Computed values

According to r²SCAN, PtRu3Al4 in #123 has a cell volume per atom of 13.5 A^3/atom.
At the HSE level, MgCdTe2(010) in #8 (9.2 Å thin film) shows a γ_surf of 0.28 J m⁻².
At the vdW-DF-C09 level, Tl substituting for In in Ba2AuInO4 in P4/mmm (1 in 4) (remark: doubtful: it includes the strain energy of another functional's geometry) shows a substitution energy of 2.93 eV.
According to HSE, a neutral Ta vacancy in TaNb6In in #200 (32-atom supercell) has a DOS near E_F (about ±0.4 eV) of 0.860 states/eV per atom.
At the HSE level, a Li substitutional on In (6-fold site) in Pd2In3 in #164 (1/18 substitution) (remark: doubtful) shows a DOS near E_F (about ±0.4 eV) of 0.237 states/eV per atom.
According to r²SCAN, Y4SnC2Bi in #187 has a formation energy of -0.75 eV/atom.
According to HSE, magnesium metastannate(11-20) in #161 (10.5 Å thin film) has an ionization potential (IP) of 7.83 eV.
According to WC, a neutral Cu interstitial in AuCuSn2 in P1 (24-atom cell, from the pure elements) (remark: doubtful: it includes the strain energy of another functional's geometry) has an E_f of 0.03 eV.
At the GGA-PBEsol level, an Ag substitutional on Cd in NaCl-type cadmium selenide (1/16 substitution) shows a DOS near E_F (about ±0.4 eV) of 0.331 states/eV per atom.
At the TASK level, an ultrathin sheet of Bi2PoSe2 in #160 (2-layer slab) (remark: doubtful) shows a CBM depth below vacuum of 5.61 eV.
According to HISS, a sheet of P2WO8 has a CBM depth below vacuum of 8.27 eV.
At the r²SCAN level, a neutral H interstitial in TiTa2VSi8 in #5 (vs. pure elements, 36 atoms/cell) shows an E_f of 1.43 eV.
According to PET-MAD-S 1.6 (machine-learned potential), a Pt substitutional on Cu in Ca3Cu2 in #127 (1/12 substitution) has a substitution energy of -2.29 eV.
At the LDA+U level, a neutral Ge-on-Mn antisite in MnGeO3 in Cmcm (30-atom cell) (remark: not the ground state) shows a total spin magnetic moment of the cell of 25 μ_B and a largest local spin magnetic moment μ_spin of 4.663 μ_B.
According to GGA-PBEsol, HfZr4C5 in #139 has a lowest optical phonon frequency at Γ (imaginary shown as negative) of 109.8 cm^-1.
According to GGA-PBEsol, a Ti substitutional on Fe in magnesium ferrite in #10 (1/8 substitution) has a theoretical width of the largest electronic gap close to E_F of 0.864 eV and a theoretical HOMO-LUMO gap of 0.020 eV.
According to r²SCAN, Ti5AlSb2(101) in #140 (4.6 Å thin film) has a work function Φ of 4.00 eV.
At the LDA level, Sn substituting for Ga in Ti2Ga in I4/mmm (1 in 9) (remark: doubtful: it includes the strain energy of another functional's geometry) shows a substitution energy of 0.27 eV.
At the GGA-PBEsol level, a neutral O vacancy in Y9In3O2 in P-3m1 (28-atom cell) shows a DOS near E_F (about ±0.4 eV) of 0.862 states/eV per atom.
According to SevenNet-l3i5 (machine-learned potential), a Hf substitutional on vanadium (next to 8 V) in V8Rh in #139 (1/24 substitution) has a substitution energy of 0.14 eV.
At the GGA-PBEsol level, a thin film exposing the (100) face of Co3Pt4Ni2 (approximately 8 Å thick, indexed in the ordered unit cell, with Pd on the outermost Pt sites) shows a DOS near E_F (about ±0.2 eV) of 1.184 states/eV per atom, a DOS spin polarization near E_F of -63.18 % and a largest local spin magnetic moment μ_spin of 2.039 μ_B.
According to HISS, the (010) surface of Ag2S3 in Fdd2 (12.3 Å film) has a theoretical minimum direct band gap of 2.951 eV.
According to BLYP, K substituting for Sr in SrCa2WN4 in Pmn21 (1 in 4) (remark: doubtful: it includes the strain energy of another functional's geometry) has a substitution energy of 3.07 eV.
According to r²SCAN, Sr substituting for Rb (site 2 of 2) in CsRb4I5 in R-3m (1 in 12) (remark: doubtful: the moment doesn't fit the electron count, so bands are partly filled on this k-mesh) has a total spin magnetic moment of the cell of 0.555 μ_B and a largest local spin magnetic moment μ_spin of 0.030 μ_B.
At the GGA-PBEsol level, PdPt2Si2 in P4/mbm shows a C33 of 252.4 GPa, a C44 of 44.10 GPa, a highest Γ-point phonon frequency of the simulation cell of 432.8 cm^-1, an isotropic Poisson ratio (VRH) of 0.402, a polycrystalline longitudinal sound velocity of 4.630 km/s and an isotropic aggregate V_S of 1.872 km/s.
According to r²SCAN, a neutral Al-on-Ti antisite (site 1 of 2) in Ti4AlGeC2 in P-6m2 (32-atom cell, from the pure elements) has an E_f of 1.84 eV.
According to HSE, BaCo2Si2(100) in #139 (7.8 Å thin film) has a DOS near E_F (about ±0.2 eV) of 0.441 states/eV per atom.
At the PET-OMat-S (machine-learned potential) level, BeAg2SnTe2S2 in #5 shows a Hill shear modulus of 15.18 GPa, a Hill Young's modulus E_H of 40.74 GPa, a highest Γ-point phonon frequency of the simulation cell of 526.6 cm^-1, a mixing enthalpy with respect to I-4 BeAg2SnS4 and I-4 BeAg2SnTe4 of 28.72 meV per atom, an isotropic Poisson ratio (VRH) of 0.342 and a polycrystalline longitudinal sound velocity of 3.459 km/s.
According to GGA-PBEsol, a Ni substitutional on W in barium tungstate in #15 (1/4 substitution) has a theoretical HOMO-LUMO gap of 0.216 eV.
As measured, MnNi3 (Pm-3m) has an ordered moment of 3.18 μB (Cu3Au type, ordered, for Mn, 298 K, neutron diffraction). According to r2SCAN-L, L12 MnNi3 in Pm-3m has a DOS near E_F (about ±0.4 eV) of 0.869 states/eV per atom, a DOS spin polarization near E_F of 3.26 % and a largest local spin magnetic moment μ_spin of 3.357 μ_B.
According to GGA-PBEsol, a neutral Ga-on-Rh antisite in LaRhGa3 in I4mm (25-atom cell) has a DOS near E_F (about ±0.4 eV) of 0.498 states/eV per atom.
At the r2SCAN+D3(BJ) level, a vanadium substitutional on Ta (site 2 of 2) in Ta2W3S8Se2 in #1 (1/4 substitution) shows a length of lattice vector a of 3.242 angstrom, a lattice parameter b of 6.478 angstrom, a cell parameter along the c axis of 14.15 angstrom, a mean distance between the dopant and its 6 nearest neighbours of 2.377 angstrom and a per-atom volume change ΔV/V_0 of -1.178 %.